Simulation summary

Calculations on the MgSc2MnO6 (11-20) surface in R-3 (d_slab = 7.9 Å) with r2SCAN+rVV10 yield a magnetic moment per atom of 0.3 μB/atom.